First-principles data

## YbSiF7 in P21
r2SCAN shifted to the HSE06 gap results
static index of refraction (electronic only): 1.40
high-frequency relative permittivity: 1.95
refractive index at a wavelength of 589 nm: 1.40
Δn(λ → ∞): 0.014
optical birefringence at 589 nm: 0.015
constringence: 160

## Ca5Au in Pnma
r²SCAN results
maximum ρλ over the transport axes: 31.2 ×10⁻¹⁶ Ω m²

## Sn3(PO4)2 in P21/c
r²SCAN results
mean Bader atomic volume of tin: 27.4 Å³
mean Bader atomic volume of phosphorus: 2.8 Å³
mean Bader atomic volume of oxygen: 16.3 Å³

## MnAlW2O8 in Pc
HSE results
maximum absolute local magnetic moment on Mn (atomic-sphere integration): 4.07 Bohr magnetons
maximum absolute local magnetic moment on W (atomic-sphere integration): 0.36 Bohr magnetons

## Cu2Pt8Pd in C2/m
r²SCAN results
absorption cross section per unit volume of a small sphere in water from 400 to 700 nm: 12 μm²/μm³
absorption cross section per unit volume of a small sphere in water from 700 to 1350 nm: 2.1 μm²/μm³

## CoFe4Ge2 in R-3m
r²SCAN results
DOS at the Fermi level: 0.53 per eV per atom

## AlMn3C in Pm-3m
r²SCAN results
real part ε1 of the complex permittivity for 633 nm light: 1.2
imaginary permittivity ε″ at 633 nm: 19

## dipotassium trimolybdate in C2/c
r²SCAN results
K 3p orbital occupancy per atom: 6.0
band center ε_3p − E_VBM of occupied K states: -10.66 eV
Mo 4d orbital occupancy per atom: 3.4
band center ε_4d − E_VBM of occupied Mo states: -3.57 eV
O 2p orbital occupancy per atom: 4.7
band center ε_2p − E_VBM of occupied O states: -1.90 eV

## SrP2S6 in C2/c
r2SCAN+rVV10 results
remark: elastically unstable
stiffness coefficient c44: -3.4 GPa
stiffness coefficient c55: 5.0 GPa
stiffness coefficient c66: 8.4 GPa
stiffness coefficient c15: -0.5 GPa
stiffness coefficient c25: -0.9 GPa
stiffness coefficient c35: -2.2 GPa

## Hf2NiGa3 in Cm
r²SCAN results
Hf-5d N(EF) per eV per Hf atom: 0.68
Ni-3d N(EF) per eV per Ni atom: 0.48
Ga-4s N(EF) per eV per Ga atom: 0.014
Ga-4p N(EF) per eV per Ga atom: 0.15

## Ni6MgAs3P in P-6m2
r²SCAN results
As quadrupolar coupling constant CQ (absolute value): 28.1 MHz
highest zero-field quadrupole resonance frequency of the As nuclei: 16.1 MHz
EFG Vzz (P): -0.81 ×10²¹ V/m²
EFG asymmetry (P): 0.00

## InPtTe4 in C2/m
r2SCAN+rVV10 results
bulk modulus B: 51 GPa

## RuMn5Ta6 in Immm
r²SCAN results
Ta 5d orbital occupancy per atom: 4.0
normalized first moment of the occupied Ta 5d projected density of states about EF: -3.18 eV
Mn 3d orbital occupancy per atom: 6.0
normalized first moment of the occupied Mn 3d projected density of states about EF: -2.17 eV
Ru 4d orbital occupancy per atom: 7.3
normalized first moment of the occupied Ru 4d projected density of states about EF: -3.81 eV

## NbHgKBr6 in P-31c
r2SCAN+rVV10 results
energy above the convex hull: 114 meV/atom
E_coh: 2.96 eV/atom
crystal density: 4.21 g cm⁻³
heat of formation with spin-orbit effects included: -1.024 eV/atom

## Ir5RhV2 in Amm2, iridium-193 Mössbauer spectra
r²SCAN results
mean isomer shift δ with respect to metallic iridium: 0.79 mm/s

## Mg2HfZr4 in Cmmm
r²SCAN results
nearest-neighbour spacing d(Hf–Hf): 3.12 Å
nearest-neighbour spacing d(Mg–Mg): 3.12 Å
nearest-neighbour spacing d(Zr–Zr): 3.12 Å

## Cr8N in P42/mnm
r²SCAN results
Cr 3d orbital occupancy per atom: 5.0
normalized first moment of the occupied Cr 3d projected density of states about EF: -2.68 eV
N 2p orbital occupancy per atom: 4.2
normalized first moment of the occupied N 2p projected density of states about EF: -6.58 eV

## MgCaSr2 in P4mm
r²SCAN results
bulk modulus B: 17 GPa

## Na6U2Mo4O21 in P-1
r2SCAN + SOC results
magnitude of the valence-band spin splitting: 0.00 meV
coefficient α of the SOC-induced valence-band spin splitting: 0.00 eV Å
spin splitting of the conduction band: 0.00 meV
coefficient α of the linear-in-k spin splitting in the conduction band: 0.00 eV Å

## ScY in Pnma
r²SCAN results
Y-4d N(EF) per eV per Y atom: 0.72
Sc-3d N(EF) per eV per Sc atom: 0.85

## Pd6HfY in P4/mmm
r²SCAN results
volume per atom: 16.4 Å^3/atom

## AlCo5 in Cmmm
r²SCAN results
EFG Vzz (Al): -0.25 ×10²¹ V/m²
EFG asymmetry (Al): 0.59
Al quadrupolar coupling constant CQ (absolute value): 0.885 MHz
highest zero-field quadrupole resonance frequency of the Al nuclei: 0.251 MHz

## V12RuSi3 in Pmmm
r²SCAN results
stiffness coefficient c44: 92.0 GPa
stiffness coefficient c55: 97.2 GPa
stiffness coefficient c66: 89.4 GPa

## K8(H6TeO6)(P8O24)·2H2O in P-1
r²SCAN results
computed VBM–CBM gap: 4.80 eV

## Nb2CuSr3O9 in C2/m
r2SCAN+U results
E_form: -2.96 eV/atom

## InEuFr2I6 in Fm-3m
r2SCAN+rVV10 results
total DOS at the Fermi energy calculated with SOC: 0.58 per eV per atom

## ZnSrBaO3 in Cmcm
r²SCAN results
E_form: -2.41 eV/atom

## Hf4RhPd3 in Pm
r²SCAN results
distance between the nearest hafnium and rhodium atoms: 2.68 Å
distance between the nearest hafnium and palladium atoms: 2.72 Å

## Be2TlKF8 in C2/m
r²SCAN results
volume per atom: 14.6 Å^3/atom

## Ni5USi3 in Pnma
r²SCAN results
mean Bader atomic volume of uranium: 18.8 Å³
mean Bader atomic volume of nickel: 12.1 Å³
mean Bader atomic volume of silicon: 12.3 Å³

## YbGa4Ge2 in I4cm
r²SCAN results
ωp: 4.22 eV
root-mean-square Fermi velocity: 6.00 ×10⁵ m/s
product of resistivity and mean free path: 18.3 ×10⁻¹⁶ Ω m²
plasma frequency along the direction where it is lowest: 2.46 eV
maximum Drude plasma frequency: 4.87 eV
resistivity scaling figure of merit ρλ for the best axis: 14.1 ×10⁻¹⁶ Ω m²

## InAcLaN3 in P21/m
r²SCAN results
N 2p orbital occupancy per atom: 4.0
band center ε_2p − E_VBM of occupied N states: -1.62 eV